compound & system & functional & remark & E_B(O 1s) (adsorbate-free surface E_vac = 0, calibrated to one experimental line) [eV] & XPS chemical shift of O 1s from the substrate component [eV] \\
\hline
hydroxylated m-HfO₂(001) slab with 7.6 bridge-bonded OH per nm² of surface & surface O atom (bonded to 2 Hf, and to Hf of the adsorbate; 0.1 Å below the adsorbate-free surface's top heavy atom; O-Hf 2.05 to 2.15 Å, O-adsorbate Hf 2.03 Å; one of 2 alike) beside the adsorbed product of the step O-H* + O-Hf(NMe2)3* → (O)2Hf(NMe2)2* + HNMe2 (earlier: Hf(NMe2)4 binds at O-H and loses NMe2 as HNMe2), adsorbate coverage of 0.95 per nm² & HSE06 ΔSCF on r²SCAN+rVV10 geometries & its lab check passed, but had no case like this; the product may have lower forms & 535.09 & -0.22 \\